La₂Al₃Sn [Pmm2] was studied in r2SCAN, where its density equals 5.03 g/cm3, its energy above the convex hull of competing phases equals 0 meV per atom, its cohesion energy equals 4.28 eV/atom and its DOS(E_F) equals 0.41 per eV per atom.